First-principles data

## Ba2LiAuAs2 (P-6m2), +2% biaxial strain in the (10-10) plane
r2SCAN results
remark: without LO-TO splitting
highest zone-center phonon: 344 cm-1

## rhombohedral KNaLiAs (R3m)
HSE06 results
calculated smallest direct gap: 0.585 eV